When the neutral Vac_Cu defect (12-fold site) in Cu2Ge (space group P4/nmm, #129) (24-atom cell, Cu-rich growth conditions) is calculated with r2SCAN+D3(BJ)-ATM, the energy of formation is 0.74 eV. We ran r²SCAN on the Si_As defect in In3Ga2P4As (space group I-4m2, #119) (1-in-5 replacement) (remark: doubtful) and found that its total spin magnetic moment of the cell is 0.500 Bohr magnetons and its highest spin magnetic moment among all atomic sites is 0.091 Bohr magnetons. We ran PBEsol on Gd2Pd2In (space group P4/mbm, #127) and found that its volume per atom is 21.7 Å3/atom. When Nb3Mo2CrC6 (space group C2/m, #12) is calculated with PBEsol, the ΔE_f is -0.05 eV/atom. When Ag3PSe4 (space group P-43m, #215) is calculated with r²SCAN, the unit cell dimension a is 5.864 Å, the ρ_calc is 5.521 g/cm3, the mean nearest-neighbour distance is 2.396 Å and the average distance from P to its 4 nearest neighbors is 2.242 Å. When a sheet of ZrNbTe4 (space group C2/m) (1 layer) is calculated with r2SCAN+D3(BJ), the electron work function is 4.73 eV. When the neutral Vac_H defect in defect wurtzite HC2N3 (simulation box of 48 atoms) is calculated with HSE06, the mean radial shift ⟨Δr⟩ of the defect's first neighbours (negative if inward) is 0.078 Å and the largest host-atom relaxation distance is 0.145 Å. When Rb2KTcO4 (space group I-4, #82) is calculated with SCAN+rVV10 (remark: doubtful: it includes the strain energy of another functional's geometry), the ΔE_f is -1.79 eV/atom. When Li2BaAs2 (space group I4/mmm) is calculated with r²SCAN, the unit cell dimension a is 4.544 Å and the unit-cell parameter c is 10.68 Å. When a (110)-oriented surface of Ni3Te2Se4 (space group C2/m, #12) (10.8 Å thick film) is calculated with HSEsol, the calculated bandgap energy is 0.00 eV. We ran PBEsol on a (110)-oriented surface of MgPtAs (space group F-43m, #216) (8.6 Å thick film) and found that its electron work function is 4.17 eV. We ran PBEsol on the Au_Si defect in HfSiO4 (space group I41/amd, #141) (1-in-6 replacement) and found that its total spin magnetic moment of the cell is 1 Bohr magnetons and its highest spin magnetic moment among all atomic sites is 0.272 Bohr magnetons.